First-principles data

When SnZnBr<sub>6</sub> (#148) is calculated with PBEsol (remark: without LO-TO splitting), the highest phonon wavenumber at q = 0 (without LO–TO splitting) is 194 cm-1. We ran PET-MAD-S 1.6+D3(BJ) (machine-learned potential) on potassium hexafluoroaluminate (K<sub>3</sub>AlF<sub>6</sub>) (#148) (remark: without LO-TO splitting) and found that its highest phonon wavenumber at q = 0 (without LO–TO splitting) is 571 cm-1. When Zr3PbC (Cmcm) is calculated with MACE-MPA-0 (machine-learned potential) (remark: without LO-TO splitting), the highest phonon wavenumber at q = 0 (without LO–TO splitting) is 376 cm-1. When ZrIn<sub>2</sub>Cl<sub>6</sub> (#162) is calculated with vdW-DF-cx (remark: without LO-TO splitting), the highest phonon wavenumber at q = 0 (without LO–TO splitting) is 305 cm-1. We ran EAM (force field) on Pt<sub>7</sub>Co<sub>2</sub> (#162) (remark: without LO-TO splitting) and found that its highest phonon wavenumber at q = 0 (without LO–TO splitting) is 222 cm-1. We ran HSE12 on LaFe2Zn2C (P4/mmm) (remark: doubtful; without LO-TO splitting) and found that its highest phonon wavenumber at q = 0 (without LO–TO splitting) is 492 cm-1. We ran PET-OMat-S (machine-learned potential) on InNiPdMg (#216) (remark: without LO-TO splitting) and found that its highest phonon wavenumber at q = 0 (without LO–TO splitting) is 252 cm-1. We ran PET-OMAD-S (machine-learned potential) on Bi5CN4 (I4/m) (remark: without LO-TO splitting) and found that its highest phonon wavenumber at q = 0 (without LO–TO splitting) is 466 cm-1. When Lu<sub>4</sub>CaSrO<sub>8</sub> (#38) is calculated with SevenNet-l3i5 (machine-learned potential) (remark: without LO-TO splitting), the highest phonon wavenumber at q = 0 (without LO–TO splitting) is 579 cm-1. We ran SevenNet-l3i5 (machine-learned potential) on La4PdAg3 (Pmm2) (remark: without LO-TO splitting) and found that its highest phonon wavenumber at q = 0 (without LO–TO splitting) is 119 cm-1. When Cu3Bi (I4/mmm) is calculated with PET-OMAD-S (machine-learned potential) (remark: without LO-TO splitting), the highest phonon wavenumber at q = 0 (without LO–TO splitting) is 159 cm-1. We ran MACE-MPA-0 (machine-learned potential) on CuRhSnSe4 (Imma) (remark: without LO-TO splitting) and found that its highest phonon wavenumber at q = 0 (without LO–TO splitting) is 218 cm-1. We ran PBEsol on MnBi2AlO6 (R3) (remark: without LO-TO splitting) and found that its highest phonon wavenumber at q = 0 (without LO–TO splitting) is 662 cm-1. We ran MACE-MPA-0 (machine-learned potential) on CuTi (Pm-3m) (on the lattice of CuZr) (remark: without LO-TO splitting) and found that its highest phonon wavenumber at q = 0 (without LO–TO splitting) is 103 cm-1. We ran rev-vdW-DF2 on GeSeTe (#1) (remark: without LO-TO splitting) and found that its highest phonon wavenumber at q = 0 (without LO–TO splitting) is 261 cm-1. When ScNi6Bi (P4/mmm) is calculated with SevenNet-l3i5 (machine-learned potential) (remark: without LO-TO splitting), the highest phonon wavenumber at q = 0 (without LO–TO splitting) is 255 cm-1.